- 1T-HfS2 (space group P-3m1), sheet, 2 layers: rev-vdW-DF2 mean electron mass 0.44 electron masses
- indium(II) sulfide (space group R3̄m), nanosheet, 1 layer: HSE06+D3 mean electron mass 0.24 electron masses